Computed values

α-AuSe in C2/m was studied in rVV10, where its near-Fermi-level density of states (DOS, window half-width ≈ 0.4 eV) equals 0.196 states/eV per atom. TiTa2NbC4 in P-1 was studied in LAK, where its near-Fermi-level density of states (DOS, window half-width ≈ 0.4 eV) equals 0.301 states/eV per atom. Hf2Ti5IrSi8 in Pm was studied in r²SCAN+SOC, where its near-Fermi-level density of states (DOS, window half-width ≈ 0.4 eV) equals 0.440 states/eV per atom. Within DFT (PBE), tetragonal SrCa in P4/mmm, no. 123 is found to have a near-Fermi-level density of states (DOS, window half-width ≈ 0.4 eV) of 1.268 states/eV per atom. AuGaAl in I-4m2 (under +4.5% of biaxial strain in the (001) plane) was studied in DFT (PBEsol), where its near-Fermi-level density of states (DOS, window half-width ≈ 0.4 eV) equals 0.314 states/eV per atom. Within DFT (PBEsol), orthorhombic Si₄C₃Ge in Amm2, no. 38 is found to have a near-Fermi-level density of states (DOS, window half-width ≈ 0.4 eV) of 0.119 states/eV per atom. Zr substituting for Nb in TaNbRu5Co in Immm (1 in 4) was studied in PBE+rVV10L, where its near-Fermi-level density of states (DOS, window half-width ≈ 0.4 eV) equals 1.157 states/eV per atom. Hf2CN in R-3m was studied in AM05, where its near-Fermi-level density of states (DOS, window half-width ≈ 0.4 eV) equals 0.231 states/eV per atom. Within r²SCAN+D3(BJ)-ATM, rhombohedral InGa₆As₂Sb₅ in R3m, no. 160 is found to have a near-Fermi-level density of states (DOS, window half-width ≈ 0.4 eV) of 0.037 states/eV per atom. Within BLYP, a neutral vacant barium site (14-fold site) in tetragonal Ba₃Sr₃GaBiO₂ in P4̄m2, no. 115 (30-atom cell) is found to have a near-Fermi-level density of states (DOS, window half-width ≈ 0.4 eV) of 0.305 states/eV per atom. Within DFT (PBE), substitutional germanium on the indium site (site 3 of 5) in monoclinic In₅AlN₂Sb₄ in Pm, no. 6 (10% Ge) is found to have a near-Fermi-level density of states (DOS, window half-width ≈ 0.4 eV) of 0.231 states/eV per atom. tetragonal Ti₄O₅ in I4/m, no. 87 was studied in DFT (PBE), where its near-Fermi-level density of states (DOS, window half-width ≈ 0.4 eV) equals 0.459 states/eV per atom.